Calculated properties

scandium thiophosphate [P2_1/c, No. 14] was studied in r²SCAN+rVV10, where its hole mass (along b) equals 1.1 m_e, its hole mass (at 13° from c) equals 1.2 m_e and its hole mass (at 13° from the normal to the bc plane) equals 7.2 m_e.
Within DFT (r2SCAN), Cs3K2HgF9 [P-3m1, No. 164] is found to have a hole mass (in the ab plane) of 9.0 m_e and a hole mass (along c) of 23 m_e.
RbNpO4 [P2_1/c, No. 14] was studied in DFT (r2SCAN), where its hole mass (along b) equals 1.4 m_e, its hole mass (at 2° from the normal to the ab plane) equals 2.2 m_e and its hole mass (at 2° from a) equals 8.1 m_e.
Sr5As2OS [P4/mmm, No. 123] was studied in r²SCAN+rVV10, where its hole mass (in the ab plane) equals 0.31 m_e and its hole mass (along c) equals 4.6 m_e.
tavorite LiMg(SO4)F was studied in DFT (r2SCAN), where its hole mass (at 15° from [101]) equals 6.0 m_e, its hole mass (at 10° from b) equals 8.5 m_e and its hole mass (at 20° from a) equals 39 m_e.
Within r²SCAN+rVV10, PdB2S4O16 [P-1, No. 2] is found to have a hole mass (at 2° from a) of 13 m_e.
SrSF [C2/m, No. 12] was studied in DFT (r2SCAN), where its hole mass (along b) equals 1.4 m_e, its hole mass (at 2° from the normal to the bc plane) equals 5.0 m_e and its hole mass (at 2° from c) equals 12 m_e.
ordered TlIn0.5Ga0.5Se2 [I-4, No. 82] was studied in r²SCAN+rVV10, where its hole mass (in the ab plane) equals 0.64 m_e and its hole mass (along c) equals 1.4 m_e.
Within r²SCAN+rVV10, KPdScCl6 [P312] is found to have a hole mass (in the ab plane) of 9.9 m_e.
dithallium chromate [Pnma, No. 62] was studied in DFT (r2SCAN), where its hole mass (along b) equals 0.95 m_e, its hole mass (along a) equals 1.9 m_e and its hole mass (along c) equals 9.6 m_e.
NaCdCrCl6 [P-31c, No. 163] was studied in r²SCAN+U+rVV10, where its hole mass (in the ab plane) equals 5.7 m_e and its hole mass (along c) equals 4.1 m_e.
ThI2Cl2 [C2/m, No. 12] was studied in r²SCAN+rVV10, where its hole mass (along b) equals 1.1 m_e, its hole mass (at 25° from [10−1]) equals 3.3 m_e and its hole mass (at 4° from [101]) equals 7.4 m_e.